First-principles data

## YPt$_{2}$Ge$_{2}$ (P4/nmm, no. 129), at a pressure of 12 GPa
PBEsol results
lattice constant a: 3.950 Å
lattice constant c: 10.75 Å
density: 12.37 g/cm³
mean distance to the nearest neighbour: 2.532 Å
shortest distance from Y to its first shell of neighbours: 2.985 Å
longest distance from Y to its first shell of neighbours: 3.427 Å

## Sn5S2Se4Te4 (P3m1)
rev-vdW-DF2 results
lattice constant a: 3.916 Å
lattice constant c: 31.20 Å
density: 5.946 g/cm³
mean distance to the nearest neighbour: 2.804 Å

## FePt$_{5}$ (C2/m, no. 12), -1% biaxial strain parallel to (100)
PBEsol results
lattice constant a: 12.13 Å
lattice constant b: 2.708 Å
lattice constant c: 5.423 Å
density: 19.74 g/cm³
mean distance to the nearest neighbour: 2.681 Å
shortest distance from Fe to its first shell of neighbours: 2.684 Å

## NbWIr$_{6}$ (P$\bar{3}$m1, no. 164)
PBEsol results
lattice constant a: 5.511 Å
lattice constant c: 8.806 Å
density: 20.51 g/cm³
mean distance to the nearest neighbour: 2.698 Å

## CoB (I41/amd), -1% biaxial strain in the (001) plane
r²SCAN results
lattice constant a: 2.900 Å
lattice constant c: 14.36 Å
density: 7.669 g/cm³
mean distance to the nearest neighbour: 1.925 Å
shortest distance from B to its first shell of neighbours: 1.798 Å
longest distance from B to its first shell of neighbours: 1.798 Å
measured: unstrained CoB (Pnma): density 7.25 g/cm³ (single crystal, 291 K, specific gravity)

## Zr3Fe2Cu (Cmmm)
r²SCAN results
lattice constant a: 4.542 Å
lattice constant b: 13.58 Å
lattice constant c: 3.154 Å
density: 7.664 g/cm³
mean distance to the nearest neighbour: 2.730 Å

## SrRuO$_{3}$ (I4/mcm, no. 140)
r²SCAN results
lattice constant a: 5.516 Å
lattice constant c: 7.973 Å
density: 6.480 g/cm³
mean distance to the nearest neighbour: 2.099 Å
measured: SrRuO3 (orthorhombic, Pnma): density 6.484 g/cm³

## MoSn$_{3}$S$_{4}$Se$_{4}$ (Pm, no. 6)
r²SCAN+rVV10 results
lattice constant a: 6.565 Å
lattice constant b: 3.652 Å
lattice constant c: 12.10 Å
density: 5.130 g/cm³
mean distance to the nearest neighbour: 2.544 Å
β of the conventional cell: 90.72 °